DFT results

compound	symmetry	theory	result
Mg5PdIn2Ga2	P4/mbm	DFT-r2SCAN	mean Bader charge (Mg) 1.48 e; mean Bader charge (Pd) -2.72 e; mean Bader charge (In) -0.50 e; mean Bader charge (Ga) -1.84 e
GeNb3S6	P63/mcm	DFT-r2SCAN	mean Bader charge (Ge) 0.98 e; mean Bader charge (Nb) 1.59 e; mean Bader charge (S) -0.96 e